DFT results

With RPBE//rev-vdW-DF2, we obtain for SiH₃Cl on Ni-terminated delta-Ni₂Si(100) (axes b < a < c) (remark: the same calculation in rev-vdW-DF2 missed its lab check on binding energies) a harmonic free energy of adsorption at 10 Pa (200 °C) of 0.17 eV, a harmonic free energy of adsorption at 10 Pa (300 °C) of 0.42 eV and a harmonic free energy of adsorption at 10 Pa (400 °C) of 0.68 eV.
Calculations on Al(CH₃)Cl on the (110) surface of tungsten with r2SCAN+rVV10//rev-vdW-DF2 (remark: the same calculation in rev-vdW-DF2 missed its lab check; a bond is so stretched that an adsorbate may be little more than its pieces; some starts fell apart, so it may be short-lived) yield a formation energy (against Al(s), CH4(g), HCl(g) and H2(g)) of -2.67 eV.
Calculations on AlH adsorbed on Al-terminated γ-TiAl(110) with rev-vdW-DF2 yield a shortest bond from adsorbate Al to surface Ti of 2.57 Å, a shortest bond from adsorbate Al to surface Al of 2.83 Å and a Al-H bond length within the adsorbate of 1.59 Å.
With PBEsol on r2SCAN geometries, we obtain for Ge solute in Si₂Ta in P6₂22 (rich limits set by the pure elements or spontaneous vacancies, ignoring other compounds) (remark: not checked against measurements) an equilibrium activation energy of diffusion as an interstitial, from its most stable site (Ta-rich) of 5.74 eV and an equilibrium activation energy of diffusion as an interstitial, from its most stable site (Si-rich) of 4.87 eV.
With r2SCAN+rVV10, we obtain for a freestanding (001)-oriented tetragonal Hf₀.₅Zr₀.₅O₂ (P42/nmc) thin film with a thickness of 6 cation layers (indexed on a 3.6 × 3.6 × 5.2 Å cell, Hf and Zr in alternate planes, with 2 × (O replaced by 2 F) on each face per 26 Å² cell) (remark: not checked against measurements; the film left that phase as it relaxed, and what it became depends on the search) an excess stress per face along the cell's 5.06 Å edge (positive if tensile) of 1.30 N/m, an excess stress per face perpendicular to the cell's 5.06 Å edge (positive if tensile) of -3.59 N/m and a magnitude of the shear excess stress per face along the cell's 5.06 Å edge of 0.02 N/m.
With HSE06 on r2SCAN+rVV10 geometries, we obtain for an α-In2Se3-type monolayer of Ga2Se3 (at +4% biaxial strain, relaxed from a polar start, fourfold metal below and sixfold above) (remark: not checked against measurements; another form is lower than the polar one) a valence band maximum relative to the vacuum above (at 0.38 of the way from Γ to M) of -6.884 eV and a conduction band minimum relative to the vacuum above (at Γ) of -5.362 eV.
Calculations on the gas-phase dissociative electron attachment e⁻ + SiMe3(O2CH) → SiMe2(O2CH) + CH3⁻ with r2SCAN-D4//ωB97X-D3(BJ) (remark: not checked against measurements) yield a thermochemical threshold energy at 0 K of 3.78 eV.
Calculations on a suspended (110)-oriented film, 3.04 nm in thickness, of AlNi in Pm-3m (15 atomic layers, with 8.6 N atoms/nm² adsorbed in an ordered layer on the top face) with r2SCAN (remark: this method missed its lab check on elements' work functions; the adsorbed layer is unstable against desorbing as molecules) yield a work function (mean of the top and bottom faces) of 5.35 eV.
Calculations on a Si atom (bonded to 4 O at 1.61 to 1.63 Å; 5.1 Å into the amorphous SiO2 from the interface at the N face (000-1) of GaN) in a stack of GaN/SiO₂ heterostructure formed on the polar surfaces of GaN with r2SCAN ΔSCF on HSE06 geometries (remark: atoms' shifts narrowly missed their lab check; one small model of the interface; the frozen core made Si's shifts 12% too large in test molecules) yield a core-level Si 2p binding-energy shift (relative to the mean line inside the amorphous SiO2) of -0.15 eV.
With harmonic transition-state theory on RPBE//rev-vdW-DF2, we obtain for the dissociation of adsorbed CHCHC(CHC)CHC into adsorbed CCHC(CHC)CHC and H on Ni(111) a log10 of the forward rate constant in s⁻¹ (200 °C) of 7.3, a log10 of the forward rate constant in s⁻¹ (300 °C) of 8.3, a log10 of the forward rate constant in s⁻¹ (400 °C) of 9.1 and a log10 of the backward rate constant in s⁻¹ (300 °C, per site at unit coverages) of 8.2.
Calculations on an isolated pair of neutral Ge and Ru atoms (lowest electronic state found, spin-unrestricted) with scalar-relativistic r2SCAN (remark: spin-contaminated, so the true ground state's may differ) yield a net number of unpaired spins (0.3 Å apart) of 0.00.
Calculations on Cl loss from SiCl₄* to give SiCl₃* and Cl* on the Si-terminated (210) facet of TiSi (axis convention b < c < a) with rev-vdW-DF2 (remark: not checked against measurements) yield a reaction energy (each species adsorbed separately) of -1.75 eV.
With LDA, we obtain for wurtzite AlN with Y on 16.7% of the cation sites ((0001) film at +1% biaxial strain, one quasi-random Al40Y8N48 cell) (remark: not checked against measurements) a lattice constant a of 3.238 Å and a lattice constant c of 4.985 Å.
With LDA, we obtain for w-Al₀.₆₇Sc₀.₃₃N:Y with Y at 8.33% of cation sites (stress-free, one quasi-random Al28Sc16Y4N48 cell, uniform polarization reversal through the layered hexagonal structure) (remark: not checked against measurements) a switching barrier of 52.7 meV per formula unit and an energy of the reversed state relative to the start, with the dopants left in place of 4.3 meV per formula unit.
With optB88-vdW//rev-vdW-DF2, we obtain for the cyclo-CH₂CH₂CH₂CHCH adsorption structure on Al₃Sc(111) with Al/Sc surface termination (remark: the same calculation in rev-vdW-DF2 missed its lab check on binding energies) a harmonic free energy of adsorption at 10 Pa (200 °C) of 0.47 eV, a harmonic free energy of adsorption at 10 Pa (300 °C) of 0.74 eV and a harmonic free energy of adsorption at 10 Pa (400 °C) of 1.02 eV.
With ωB97M-V/SMD//B3LYP-D4, we obtain for the first transition state in the aqueous oxidation of the Ge-Ge bond of GeHF2-GeH3 (a cluster model of germanium) by H2O2 (3 further explicit waters, etchant at 1 mol/L, multistep oxidation; at this point: Ge-O forms and 2 H transfers) a Ge-Ge Wiberg bond order (bond to the leaving group) of 0.92, an intrinsic atomic orbital charge on the central Ge of 1.12 e, an intrinsic atomic orbital charge on the leaving Ge of 0.25 e and a Ge-O Wiberg bond order (forming bond) of 0.44.